Simulation summary

Within DFT (LDA), ZnHgTe2 [P-4m2] (+1.5% biaxial strain in the (001) plane, other dimensions held) is found to have an energy relative to the unstrained cell of 4.713 meV/atom and a mean in-plane stress, positive in tension of 1.577 GPa. rhombohedral Nb$_{2}$Si$_{3}$C$_{5}$ [R3m, no. 160] (+1% uniaxial strain along [0001]) was studied in DFT-PBE, where its density of states within about 0.2 eV of the Fermi level equals 0.397 states/eV per atom.